Calculated properties

[SevenNet-l3i5 (machine-learned potential)] Ni3CoTa2 in R-3m (remark: doubtful: the cell and its end members may not have kept one structure): energy of mixing from TaCo2 and TaNi2 in the Fd-3m structure = -6.215 meV/atom
[mBEEF] NiCoTa in Imma (remark: doubtful: the cell and its end members may not have kept one structure): energy of mixing from TaCo2 and TaNi2 in the Fd-3m structure = -3.188 meV/atom